Simulation summary

Q: What does r2SCAN give for melilite-type La2Be2GeO7?
A: The high-frequency dielectric constant is 3.66, the vibrational part of the static dielectric constant is 9.07, the refractive index n is 1.91, the optical birefringence is 0.051, the reflectance R (hν < Eg) is 0.098 and the electronic polarizability is 16.4 Å³ per formula unit.

Experimentally, SnO (P4/nmm) has a refractive index of 2.78 (at 589 nm).
Task: estimate the r2SCAN and r2SCAN+rVV10 result for tin monoxide (SnO) [Pca21].
Answer: high-frequency dielectric constant 6.18, vibrational part of the static dielectric constant 5.41, refractive index n 2.49, optical birefringence 0.038, reflectance R (hν < Eg) 0.182 and electronic polarizability 5.75 Å³ per formula unit

Q: What does r2SCAN give for Li2(BH4)(NH2) [R-3]?
A: The high-frequency dielectric constant is 2.33, the vibrational part of the static dielectric constant is 2.60, the refractive index n is 1.53, the optical birefringence is 0.010, the reflectance R (hν < Eg) is 0.044 and the electronic polarizability is 6.48 Å³ per formula unit.

Task: estimate the HSE06 result for Al2WO6 [P-31m].
Answer: high-frequency dielectric constant 4.56, refractive index n 2.14, optical birefringence 0.117, reflectance R (hν < Eg) 0.131 and electronic polarizability 10.8 Å³ per formula unit

Task: estimate the HSE06 result for AlPSe4 [P-42c].
Answer: high-frequency dielectric constant 5.19, refractive index n 2.28, optical birefringence 0.005, reflectance R (hν < Eg) 0.152 and electronic polarizability 23.0 Å³ per formula unit

Q: What does r2SCAN and r2SCAN+rVV10 give for V2MoO8 [Cmm2] (remark: has imaginary modes)?
A: The high-frequency dielectric constant is 5.85, the refractive index n is 2.42, the optical birefringence is 0.677, the reflectance R (hν < Eg) is 0.172, the electronic polarizability is 20.9 Å³ per formula unit and the highest longitudinal-optic (LO) polar mode frequency is 1070 cm⁻¹.

Task: estimate the HSE06 result for AgRhS2 [R-3m].
Answer: high-frequency dielectric constant 9.53, refractive index n 3.09, optical birefringence 0.206, reflectance R (hν < Eg) 0.261 and electronic polarizability 13.7 Å³ per formula unit

Task: estimate the HSE06 result for Li4NpO5 [I4/m].
Answer: high-frequency dielectric constant 3.80, refractive index n 1.95, optical birefringence 0.021, reflectance R (hν < Eg) 0.104 and electronic polarizability 11.3 Å³ per formula unit

Q: What does HSE06 give for NH4MnPO4·H2O [Pnma]?
A: The high-frequency dielectric constant is 2.57, the refractive index n is 1.60, the optical birefringence is 0.041, the reflectance R (hν < Eg) is 0.054 and the electronic polarizability is 9.91 Å³ per formula unit.

Q: What does r2SCAN give for Mg2HgZnS4 [I-42m]?
A: The high-frequency dielectric constant is 5.08, the vibrational part of the static dielectric constant is 4.18, the refractive index n is 2.25, the optical birefringence is 0.078, the reflectance R (hν < Eg) is 0.149 and the electronic polarizability is 24.9 Å³ per formula unit.

Q: What does HSE06 give for CsGd(CO3)2 [P-1]?
A: The high-frequency dielectric constant is 2.76, the refractive index n is 1.66, the optical birefringence is 0.073, the reflectance R (hν < Eg) is 0.062 and the electronic polarizability is 12.6 Å³ per formula unit.

Q: What does r2SCAN and PBEsol+U give for MgAlCrS4 [Imma]?
A: The high-frequency dielectric constant is 6.83, the vibrational part of the static dielectric constant is 3.97, the refractive index n is 2.61, the optical birefringence is 0.175, the reflectance R (hν < Eg) is 0.199 and the electronic polarizability is 20.8 Å³ per formula unit.

Q: What does HSE06 give for KSn2I5 [I4/mcm]?
A: The high-frequency dielectric constant is 5.85, the refractive index n is 2.42, the optical birefringence is 0.317, the reflectance R (hν < Eg) is 0.172 and the electronic polarizability is 44.5 Å³ per formula unit.

Task: estimate the r2SCAN result for 1:2 ordered perovskite barium magnesium niobate.
Answer: high-frequency dielectric constant 4.49, vibrational part of the static dielectric constant 34.6, refractive index n 2.12, optical birefringence 0.033, reflectance R (hν < Eg) 0.129 and electronic polarizability 26.4 Å³ per formula unit

As measured, AgGaSe2 (I-42d) has an electronic permittivity of 6.8 (chalcopyrite), a refractive index of 2.57 (chalcopyrite) and a size of the birefringence of 0.033 (at 10600 nm).
Task: estimate the r2SCAN result for chalcopyrite AgGaSe2 [I-42d].
Answer: high-frequency dielectric constant 7.77, vibrational part of the static dielectric constant 2.84, refractive index n 2.79, optical birefringence 0.020, reflectance R (hν < Eg) 0.223 and electronic polarizability 16.5 Å³ per formula unit

Q: What does r2SCAN+U and HSE06 give for AlVO3 [P-1]?
A: The high-frequency dielectric constant is 4.21, the vibrational part of the static dielectric constant is 11.7, the refractive index n is 2.05, the optical birefringence is 0.130, the reflectance R (hν < Eg) is 0.119 and the electronic polarizability is 5.76 Å³ per formula unit.

Task: estimate the r2SCAN and HSE06 result for CuMgP2O7 [P-1].
Answer: high-frequency dielectric constant 2.87, vibrational part of the static dielectric constant 4.52, refractive index n 1.69, optical birefringence 0.084, reflectance R (hν < Eg) 0.066 and electronic polarizability 10.8 Å³ per formula unit

Q: What does r2SCAN give for Cs3Y2(NH2)9 [R-3c] (remark: has imaginary modes)?
A: The high-frequency dielectric constant is 2.97, the refractive index n is 1.72, the optical birefringence is 0.001, the reflectance R (hν < Eg) is 0.071, the electronic polarizability is 36.9 Å³ per formula unit and the highest longitudinal-optic (LO) polar mode frequency is 3553 cm⁻¹.

Measurements on Rb2MnF6 (hexagonal, K2MnF6 type, P63mc) find a refractive index of 1.5 (approximate, mean of weakly birefringent crystal).
Task: estimate the HSE06 result for cubic rubidium hexafluoromanganate(IV).
Answer: high-frequency dielectric constant 2.12, refractive index n 1.46, optical birefringence 0.000, reflectance R (hν < Eg) 0.034 and electronic polarizability 9.85 Å³ per formula unit

Task: estimate the r2SCAN and r2SCAN+rVV10 result for BaTbAgS3 [C2/m].
Answer: high-frequency dielectric constant 6.10, vibrational part of the static dielectric constant 9.46, refractive index n 2.47, optical birefringence 0.039, reflectance R (hν < Eg) 0.180 and electronic polarizability 22.1 Å³ per formula unit

Q: What does HSE06 give for C2H3ClCuN [Pnma]?
A: The high-frequency dielectric constant is 2.96, the refractive index n is 1.72, the optical birefringence is 0.247, the reflectance R (hν < Eg) is 0.070 and the electronic polarizability is 9.08 Å³ per formula unit.

Q: What does HSE06 give for double perovskite strontium copper tungstate?
A: The high-frequency dielectric constant is 4.41, the refractive index n is 2.10, the optical birefringence is 0.109, the reflectance R (hν < Eg) is 0.126 and the electronic polarizability is 15.8 Å³ per formula unit.

Experiment gives LaNbO4 (C2/c) a refractive index of 2.2 (at 589 nm, greatest principal value).
Q: What does HSE06 give for lanthanum niobate (LaNbO4) [Cmc21]?
A: The high-frequency dielectric constant is 4.64, the refractive index n is 2.15, the optical birefringence is 0.077, the reflectance R (hν < Eg) is 0.134 and the electronic polarizability is 10.7 Å³ per formula unit.

Task: estimate the r2SCAN result for Dion–Jacobson layered perovskite CsLaNb2O7.
Answer: high-frequency dielectric constant 4.25, vibrational part of the static dielectric constant 83.8, refractive index n 2.06, optical birefringence 0.148, reflectance R (hν < Eg) 0.120 and electronic polarizability 21.5 Å³ per formula unit